Calculated properties

Mg2Hg2TeSe3 (R3m, no. 160); PBEsol; volume per atom 29 Å^3/atom